DFT results

Task: estimate the HSE06 result for lanthanum cobalt nickel oxide (La2CoNiO6) (R-3, no. 148) (+1.2% shear strain between [11-20] and [1-100]).
Answer: maximum site-projected spin moment 1.576 Bohr magnetons